Calculated properties

Calculations on Al on Si's site next to Mg on Si's site in 4H-SiC (P63mc) (4H polytype, charge 0, spin 3/2, on the hexagonal site of Si and the quasi-cubic site of Si, about Cs symmetry, nucleus: Si with 4 C at 1.85 to 1.89 Å, 3.84 Å from the atom with the most spin, mean of 4 alike) with HSE06 (remark: the isotropic part lacks core polarization) yield a smallest-magnitude principal value of the ²⁹Si hyperfine tensor of 8.73 MHz, a ²⁹Si principal hyperfine coupling constant (intermediate in magnitude) of 9.78 MHz and a ²⁹Si HF tensor principal value Aii (largest in magnitude) of 10.1 MHz.